First-principles data

| Crystal | Space group | Case | Method | Remark | Result |
|---|---|---|---|---|---|
| MnS$_{2}$ (manganese disulphide) | Pm, #6 | neutral S-site vacancy (VS) (site 2 of 4), 24-atom cell | rVV10 | doubtful: a label or description may not fit the structure that was computed | net spin magnetization integrated over the cell 1.886 Bohr magnetons; largest on-site spin moment 2.762 Bohr magnetons |
| Nb$_{6}$PtGe | Pm-3, #200 | - | optB88-vdW | - | DOS near E$_{F}$ (about ±0.4 eV) 1.204 states/eV per atom |